{"formula": "V4S7", "sg": "P21/m", "xc": "r²SCAN", "remark": "the magnetic order is undecided", "magnetization M [μ_B/atom]": 0.55}